| Crystal | System | Theory | Remark | Ground-state Bader charge of F [e] | net Bader charge of the core-ionized fluorine atom, core-hole charge included [e] | Initial-state ΔBE(F 1s) range across like atoms (max − min) [eV] |
|---|---|---|---|---|---|---|
| fluorinated monoclinic HfO2(-111), with 18.3 F per nm² | surface F atom (bonded to Hf; 0.4 Å below the adsorbate-free surface's top heavy atom; one of 2 alike) beside intact adsorbed acetone, coverage 0.76 per nm² | r2SCAN on r2SCAN+rVV10 geometries | the surface is metastable, as it has a lower form; a bond of the surface opens | -0.68 | 0.05 | 0.15 |